[PBE] Nb2O5 [C2/m, #12]: softest optical mode frequency at q = 0 (negative if unstable) = 95.88 cm-1
[PBE] dolomite-type MgB2SnO6: softest optical mode frequency at q = 0 (negative if unstable) = 208.2 cm-1, ε∞ (isotropic average) = 3.382, polarization-averaged long-wavelength refractive index = 1.839, optical birefringence (extraordinary minus ordinary) = -0.157
[MACE-MPA-0 (machine-learned potential)] TiCoAgAl [P4mm]: softest optical mode frequency at q = 0 (negative if unstable) = 95.32 cm-1
[LDA] rock-salt TiN [Fm-3m, #225], +1.5% [111] uniaxial strain: softest optical mode frequency at q = 0 (negative if unstable) = 539.8 cm-1
[PET-MAD-S 1.6 (machine-learned potential)] Ta2MoCN2 [Amm2, #38]: softest optical mode frequency at q = 0 (negative if unstable) = 175.9 cm-1
[PBE] Fe2CoZn [P4/mmm, #123]: softest optical mode frequency at q = 0 (negative if unstable) = 162.6 cm-1
[PET-OMat-S (machine-learned potential)] Bi2O2Se [I4/mmm], -0.75% uniaxial strain along [001]: softest optical mode frequency at q = 0 (negative if unstable) = 36.01 cm-1
[MACE-MPA-0 (machine-learned potential)] Fe3PtB4 [Imm2] (remark: doubtful: it relaxed to a cell whose proportions differ from the given one's by over 8%): softest optical mode frequency at q = 0 (negative if unstable) = 59.98 cm-1
[SevenNet-0 (machine-learned potential)] Cs2IBr [Fm-3m, #225]: softest optical mode frequency at q = 0 (negative if unstable) = 18.21 cm-1
[PET-OMat-S (machine-learned potential)] FePt3Ni2 [P2/m, #10]: softest optical mode frequency at q = 0 (negative if unstable) = 72.56 cm-1
[PET-OMat-S (machine-learned potential)] CuWO3 [Pm-3m, #221]: softest optical mode frequency at q = 0 (negative if unstable) = -83.39 cm-1
[PBEsol] Ru3Rh [P-6m2, #187], -1.5% isotropic strain within the (0001) plane: softest optical mode frequency at q = 0 (negative if unstable) = 131.1 cm-1